Simulation summary

1. Nb2CSb MAX phase [No. 194]: r2SCAN meta-GGA (remark: without LO-TO splitting) ω_max(Γ) 586 1/cm
2. Sr-Pt-Co compound Sr2PtCo3 [No. 166]: GGA-PBEsol (remark: without LO-TO splitting) ω_max(Γ) 198 1/cm
3. BiBaSbO6 [No. 149]: r2SCAN meta-GGA (remark: without LO-TO splitting) ω_max(Γ) 639 1/cm
4. RbLiZnS2 (rubidium lithium zinc sulfide) [No. 15]: GGA-PBEsol (remark: without LO-TO splitting) ω_max(Γ) 373 1/cm